First-principles data

Within r2SCAN+rVV10, the barium tin sulfide BaSn3S4 in Pm is found to have a magnetic moment per atom of 0.00 μB/atom.
Within r2SCAN meta-GGA, InS (indium monosulfide) in Immm is found to have a magnetic moment per atom of 0.00 μB/atom.
Within DFT (PBEsol), the Rh-Pt compound RhPt in P2/m is found to have a magnetic moment per atom of 0.00 μB/atom.
the Mg-Mn-Cu-Bi compound Mg2MnCu3Bi3 in Imm2 was studied in r2SCAN meta-GGA, where its magnetic moment per atom equals 0.00 μB/atom.